First-principles data

With transition-state theory on r2SCAN+rVV10, we obtain for the reaction Cu(hfac)2 → Cu(hfac)* + hfac* (Cu(hfac)2 = bis(hexafluoroacetylacetonato)copper) on bare ruthenium(0001) (at a gas pressure of 10 Pa, in a 1.57 nm² simulation cell) (remark: this method missed its lab check on sticking probabilities; a higher saddle may lie on the way; an unconfirmed saddle; crowded by its periodic images; the adsorbed molecule has a nearly broken bond; with estimated vibrations) a log10 of the first-order pre-exponential factor for reaction of the adsorbed species in s⁻¹ at 250 °C of 13.5 and a log10 of the first-order rate constant for reaction of the adsorbed species, in s⁻¹, at 250 °C of 4.4.
With transition-state theory on r2SCAN+rVV10, we obtain for the reaction [C4H9S]* + Al(iBu)3 → iBu* + [C4H9S]Al(iBu)2 (Al(iBu)3 = triisobutylaluminium) at a full inhibitor layer of butanethiol (bound by BuSH → C4H9S* + ½ H2; 6.1 per nm²) on bare tungsten(110) (at a gas pressure of 10 Pa, in a 1.48 nm² simulation cell) (remark: not checked against measurements; an inhibitor lifts off the surface, over an unknown barrier; from a constrained structure, not a true saddle; with estimated vibrations) a log10 of the first-order pre-exponential factor for reaction of the adsorbed species in s⁻¹ at 250 °C of 11.8 and a log10 of the first-order rate constant for reaction of the adsorbed species, in s⁻¹, at 250 °C of -43.8.
Calculations on the reaction Ru(EtCp)(NC4H4) → Ru(NC4H4)* + EtCp* (Ru(EtCp)(NC4H4) = (ethylcyclopentadienyl)(pyrrolyl)ruthenium) on bare platinum(111) (at a gas pressure of 10 Pa, in a 1.07 nm² simulation cell) with transition-state theory on r2SCAN+rVV10 (remark: this method missed its lab check on sticking probabilities; a lower, reacted state exists; crowded by its periodic images; its electronic state is in doubt; with estimated vibrations) yield a log10 of the first-order pre-exponential factor for reaction of the adsorbed species in s⁻¹ at 250 °C of 13.2 and a log10 of the first-order rate constant for reaction of the adsorbed species, in s⁻¹, at 250 °C of 5.0.
With transition-state theory on r2SCAN+rVV10, we obtain for the reaction O-H* + HfCp(OMe)3 → O-Hf(OMe)3* + CpH (HfCp(OMe)3 = (cyclopentadienyl)trimethoxohafnium) at a full inhibitor layer of acetic acid (bound by AcOH + OH* → C2H3O2* + H2O; 6.7 per nm²), less one molecule per cell, on a-HfO2 with an OH site density of 6.7 sites/nm² (at a gas pressure of 10 Pa, in a 1.19 nm² simulation cell) (remark: not checked against measurements; a surface atom is drawn up, over an unknown barrier; an unconfirmed saddle; one patch of a glass that a learned potential made; with estimated vibrations) a log10 of the first-order pre-exponential factor for reaction of the adsorbed species in s⁻¹ at 250 °C of 7.3 and a log10 of the first-order rate constant for reaction of the adsorbed species, in s⁻¹, at 250 °C of -7.5.